First-principles data

According to optB88-vdW on rev-vdW-DF2 geometries, an ordered monolayer of the aminosilane C22H49NSi (O-H* + R-SiMe2(NMe2) → O-SiMe2R* + HNMe2, R = octadecyl) on 4H-SiC(0001), with one OH on each top Si atom (molecules packed at 2.04 per nm², 1 to a cell) (remark: not checked against measurements; on the hexagonally stacked one of this polytype's two terraces) has a reaction energy per molecule (from the uncoated surface and the gas, negative if favourable) of -2.24 eV.
At the TASK on r2SCAN geometries level, the monoclinic β polymorph of Ga2O3 (C2/m) with Ga-site Ge doping (site fraction 4.17%, dopant density 1.6×10²¹/cm³) (periodically repeated neutral dopants, site with 4 O neighbors and point symmetry m, r2SCAN lattice constants of the pristine host, no SOC) (remark: not checked against measurements; another form is close in energy, and other methods may prefer it) shows a shift on doping of the lowest level into which the valence band edge splits of -0.080 eV, a spectral weight of the lowest level into which the valence band edge splits of 17 %, a shift on doping of the second-lowest level into which the valence band edge splits of -0.036 eV and a spectral weight of the second-lowest level into which the valence band edge splits of 75 %.